First-principles data

* tetragonal YIrAl₄Si₂ (No. 123): r2SCAN absorption of a small sphere in water (400 to 700 nm) 14 μm²/μm³, absorption of a small sphere in water (700 to 1350 nm) 4.8 μm²/μm³
* tetragonal Ba₂Pt₃AgGa₄ (No. 115): r2SCAN absorption of a small sphere in water (400 to 700 nm) 26 μm²/μm³, absorption of a small sphere in water (700 to 1350 nm) 5.5 μm²/μm³
* Ta7Ir6B8 (P6/m): r2SCAN absorption of a small sphere in water (400 to 700 nm) 12 μm²/μm³, absorption of a small sphere in water (700 to 1350 nm) 3.2 μm²/μm³
* monoclinic Sc₅CCl₈ (No. 12): r2SCAN absorption of a small sphere in water (400 to 700 nm) 14 μm²/μm³, absorption of a small sphere in water (700 to 1350 nm) 13 μm²/μm³
* cubic Mn₂FeSi (No. 216): r2SCAN absorption of a small sphere in water (400 to 700 nm) 8.8 μm²/μm³, absorption of a small sphere in water (700 to 1350 nm) 2.8 μm²/μm³
* hexagonal Y₃NiAl₅ (No. 189): r2SCAN absorption of a small sphere in water (400 to 700 nm) 15 μm²/μm³, absorption of a small sphere in water (700 to 1350 nm) 4.7 μm²/μm³
* hexagonal TiRhGe (No. 189): r2SCAN absorption of a small sphere in water (400 to 700 nm) 11 μm²/μm³, absorption of a small sphere in water (700 to 1350 nm) 4.2 μm²/μm³
* CaAu2GaAl (P4/nmm): r2SCAN absorption of a small sphere in water (400 to 700 nm) 24 μm²/μm³, absorption of a small sphere in water (700 to 1350 nm) 4.8 μm²/μm³
* tetragonal MgHfPd₆ (No. 123): r2SCAN absorption of a small sphere in water (400 to 700 nm) 9.9 μm²/μm³, absorption of a small sphere in water (700 to 1350 nm) 6.4 μm²/μm³
* orthorhombic Sr₆RhPd (No. 38): r2SCAN+rVV10 absorption of a small sphere in water (400 to 700 nm) 37 μm²/μm³, absorption of a small sphere in water (700 to 1350 nm) 8.0 μm²/μm³
* tetragonal NiAl₅ (No. 140): r2SCAN absorption of a small sphere in water (400 to 700 nm) 7.6 μm²/μm³, absorption of a small sphere in water (700 to 1350 nm) 3.1 μm²/μm³
* tetragonal LaPt₂In₂ (No. 139): r2SCAN absorption of a small sphere in water (400 to 700 nm) 20 μm²/μm³, absorption of a small sphere in water (700 to 1350 nm) 6.9 μm²/μm³
* tetragonal MnFePt₆ (No. 123): r2SCAN absorption of a small sphere in water (400 to 700 nm) 11 μm²/μm³, absorption of a small sphere in water (700 to 1350 nm) 3.5 μm²/μm³
* tetragonal SrAg₃In₄ (No. 123): r2SCAN absorption of a small sphere in water (400 to 700 nm) 15 μm²/μm³, absorption of a small sphere in water (700 to 1350 nm) 3.1 μm²/μm³
* orthorhombic NiCu₅Zn₆ (No. 71): r2SCAN absorption of a small sphere in water (400 to 700 nm) 28 μm²/μm³, absorption of a small sphere in water (700 to 1350 nm) 1.5 μm²/μm³
* tetragonal Ca₂AuGa₁₂ (No. 123): r2SCAN absorption of a small sphere in water (400 to 700 nm) 9.3 μm²/μm³, absorption of a small sphere in water (700 to 1350 nm) 4.1 μm²/μm³